DFT results

compound, symmetry, functional, V/N [A^3/atom]
CsNaTe, P-6m2, r²SCAN, 43.3
Ta3Mg, "P4/mmm, tetragonal", HISS, 18.6